First-principles data

Ge–Ge bond-breaking reaction of N(CH3)4⁺/OH⁻ with Ge(GeH3)(OH)2-GeH3, a cluster model for germanium, in water, 3 extra explicit H2O, [preassociated etchant] = 1 M, associative mechanism; ωB97M-V/SMD//B3LYP-D4 (remark: this method missed its lab check); electronic energy of the entrance-channel complex relative to the separated-reactant asymptote -66.9 kJ/mol; electronic energy of the Ge–O bond-forming first transition state with respect to the separated reactants -35.8 kJ/mol; ΔE_elec of the first intermediate (adduct) vs. separated reactants -54.9 kJ/mol; E_elec of the Ge–Ge cleavage transition state TS2 relative to the sum of the isolated reactant energies -23.1 kJ/mol; INT2 electronic energy relative to infinitely separated reactants (bond broken, new substituent on the central atom) -32.0 kJ/mol; ΔEel of the H-transfer transition state TS3 vs. separated reactants 6.4 kJ/mol
non-polar orthorhombic (Pbcn) HfO2 with Al on 6.25% of the cation sites and Nb on 6.25% of the cation sites, stress-free, one quasi-random Hf28Al2Nb2O64 cell; PBEsol (remark: not checked against measurements); shortest pseudocubic lattice parameter 4.871 Å; intermediate pseudocubic lattice constant 5.157 Å; length of the longest pseudocubic cell edge 5.674 Å
KHg in P-1, r2SCAN structure, axes a < b < c; LAK; ρ0λ from the directionally averaged conductivity in the constant-mean-free-path approximation 39.6 ×10⁻¹⁶ Ω m²
slab model of the orthorhombic Pca21 Hf0.5Zr0.5O2 (011) surface (free-standing, 8 cation layers), 1 × (H⁺ attached to the negative side, Cl⁻ to the positive side) per 37 Å² cell, Hf and Zr occupying alternate planes, polar along c; r2SCAN+rVV10 (remark: not checked against measurements); polar displacement at the film centre normalised to bulk, projected on the bulk polarisation direction 106 %; in-plane polar displacement of cations relative to anions at the film centre (magnitude) 0.214 Å; out-of-plane cation displacement relative to the anions at the slab centre (towards the positive face) 0.217 Å
amorphous ternary oxide containing indium and zinc in a mole ratio of 1 to 1, In atom (bonded to 5 O; 3.91 Å from the defect) at an O vacancy (charge 0; the missing O was bonded to 1 In and 3 Zn; nearest metals In at 1.5 Å, Zn at 1.7 Å, Zn at 2.4 Å, Zn at 2.4 Å and In at 3.4 Å); HSE06 on r2SCAN geometries (remark: such values missed their lab check, which had only other elements; a learned potential made the glass); C_Q(¹¹⁵In) 276 MHz
hydroxylated anatase TiO2(001), with 4.7 terminal OH per nm², reaction O-H* + HfCl4 → O-HfCl3* + HCl (first ligand exchange), 1.28 nm² cell; transition-state theory on rev-vdW-DF2//r2SCAN+rVV10 (remark: r2SCAN+rVV10 missed its lab check on barriers; a lower path may exist); log10 of the rate in s⁻¹ per unoccupied site for gas-phase reactant at 1 Torr crossing the barrier at 300 °C 3.9; log10 of the rate in s⁻¹ per unoccupied site for gas-phase reactant at 1 Torr crossing the barrier at 400 °C 3.3; log10 of the rate constant in s⁻¹ from the adsorbed state at 100 °C 5.7; log10 of the rate constant in s⁻¹ from the adsorbed state at 200 °C 7.2; log10 of the rate constant in s⁻¹ from the adsorbed state at 300 °C 8.2; log10 of the rate constant in s⁻¹ from the adsorbed state at 400 °C 8.9
H-covered Ge(110) surface, apart from the reacting sites, reaction SnH4(g) → SnH3* + H* (dissociative adsorption) at two bonded surface atoms (bare Ge and bare Ge), 1.36 nm² simulation cell; transition-state theory on HSE06-D3(BJ)//r2SCAN+rVV10 with a CCSD(T) cluster correction (remark: r2SCAN+rVV10 missed its lab check on barriers); log10 of the rate in s⁻¹ per unoccupied site for gas-phase reactant at 1 Torr crossing the barrier at 300 °C 2.8; log10 of the rate in s⁻¹ per unoccupied site for gas-phase reactant at 1 Torr crossing the barrier at 400 °C 2.7; log10 of the rate in s⁻¹ per unoccupied site for gas-phase reactant at 1 Torr crossing the barrier at 500 °C 2.7; log10 of the rate constant in s⁻¹ from the adsorbed state at 300 °C 8.7; log10 of the rate constant in s⁻¹ from the adsorbed state at 400 °C 9.2; log10 of the rate constant in s⁻¹ from the adsorbed state at 500 °C 9.6
wurtzite gallium mononitride, vanadium atom occupying a gallium lattice site; r2SCAN with HSE06 band edges (remark: this method missed its lab check on levels); ZPL (e⁻ capture at q = +2) 1.83 eV; lattice relaxation energy for electron capture by the +2 charge state 0.53 eV; mean phonon energy ħω for electron capture at q = +2 85 meV; S (Huang–Rhys, lower bound) for e⁻ capture at q = +2 6.2; classical ΔEb for nonradiative electron capture at charge +2 0.79 eV; free-to-bound emission linewidth at 300 K (electron capture in charge state +2) 0.52 eV